Simulation summary

PbSnTeS (No. 47) was studied in PBEsol (remark: doubtful: the cell and its end members may not have kept one structure), where its mixing enthalpy with respect to P4/mmm PbSnS2 and P4/mmm PbSnTe2 equals 84.89 meV atom⁻¹. Within PBEsol, Pb2Sn2Te3S (No. 123) (remark: doubtful: the cell and its end members may not have kept one structure) is found to have a mixing enthalpy with respect to P4/mmm PbSnS2 and P4/mmm PbSnTe2 of 65.83 meV atom⁻¹.